CeFeO8P2 (space group P-3) by hybrid DFT (HSE06) → calculated electronic band gap 2.78 eV
CaLaAl (space group C2/m) by DFT (r2SCAN) → calculated electronic band gap 0.00 eV